Simulation summary

DFT-r2SCAN run on alpha-gallium oxide finished: E_f = -2.1 eV/atom [measured: Ga2O3 (C2/m): formation enthalpy = -256 kcal/mol]
r2SCAN+rVV10 run on WIn16Ga15Sb32 (I-4m2) finished: density ρ = 5.73 g/cm^3, formation energy with respect to competing phases = 71 meV per atom, E_coh = 3.03 eV/atom, Fermi-level density of states = 0.01 per eV per atom
RPBE run on Cu₇Be(111) slab (Fm3̄m) finished: E_ads(H) from RPBE = -0.214 eV, *CO adsorption energy ΔE from RPBE = -0.68 eV, RPBE-calculated ΔE_ads(H) − ΔE_ads(CO) = 0.47 eV
DFT-r2SCAN run on Mn₃ZnC (Pm3̄m) finished: E_f = -0.1 eV/atom
band alignment (HSE06, as a correction to r2SCAN) run on Ca₂Ge₇O₁₆(201) slab (P4̄b2) (remark: about 1.2 eV less on a face of like energy) finished: ΔE_c vs cubic SiC (HSE06) = 1.22 eV, HSE06 barrier height min(Φ_e, Φ_h) from SiC (cubic) for the most stable surface orientation = 1.22 eV
DFT-r2SCAN run on CaRh₂Sn (Fm3̄m) finished: magnetic moment per atom = 0.0 μB per atom
r2SCAN+U run on La2NiO4 (Cmce) finished: density ρ = 6.96 g/cm^3, formation energy with respect to competing phases = 10 meV per atom [measured: La2NiO4 (Fmmm): density = 7.02 g/cm³ (powder, 298 K, from literature cell parameters, X-ray density)]
r2SCAN+rVV10 run on Zr2TaGe2 (P4/mbm) finished: density ρ = 9.27 g/cm^3, formation energy with respect to competing phases = 17 meV per atom, E_coh = 6.50 eV/atom, Fermi-level density of states = 0.35 per eV per atom
DFT-r2SCAN run on CaPtGa₅ (P4/mmm), neutral Ga vacancy (V_Ga) finished: net magnetic moment of the vacancy supercell relative to the pristine supercell = 0.00 μB
DFT-r2SCAN run on La₆MgSi₂ (Immm) finished: E_f = -0.4 eV/atom
DFT-r2SCAN run on Dy₄AsTe₃(201) slab (Cmmm) (remark: on (201), O next to Dy, H to As and Dy) finished: dissociation barrier of adsorbed H₂O (r2SCAN) = 0.70 eV, E_TS(H₂O dissociation, r²SCAN) = -0.131 eV
DFT-r2SCAN run on YCoAl₂ (Cmcm) finished: shear modulus μ = 52 GPa, Young modulus = 131 GPa
DFT-r2SCAN run on Ta₆Fe₇ mu phase(112̄0) slab, slab: large finished: adsorption energy of COOH calculated with the r²SCAN functional = -2.80 eV, adsorption energy of HCOO calculated with the r²SCAN functional = -3.84 eV, r2SCAN adsorption energy difference (COOH minus HCOO) = 1.037 eV
DFT-r2SCAN run on tetragonal γ-lithium aluminate finished: ion-clamped dielectric constant (r²SCAN) = 2.61
RPA, on RPBE's structures run on Fe₂CoAl(112) slab (Immm), sites: 1 finished: adsorption energy ΔE_ads of H at the random-phase approximation (RPA) level = -0.55 eV
DFT-HSE06 run on PtSnSe (P213) finished: calculated electronic band gap = 0.8 eV